Simulation summary

Formula & Symmetry & Case & Theory & Remark & Principal hyperfine constant A of ³⁹K with the least absolute value [MHz] & ³⁹K hyperfine tensor eigenvalue middle in magnitude [MHz] & ³⁹K hyperfine coupling, principal component largest in absolute value [MHz] \\
\hline
wurtzite AlN & P63mc & K on Al's site, charge -1, spin 1/2, about Cs symmetry, nucleus: K with 5 N at 2.29 to 3.10 Å, part of the defect, 2.29 Å from the atom with the most spin & HSE & the isotropic part lacks core polarization & 6.45 & 6.46 & 28.8 \\